First-principles data

formula	symmetry	system	functional	ionization potential [eV]
CsSbSe2	P21/c	(100) surface, ending in Sb over Se, from the bulk band edges	HSE	4.91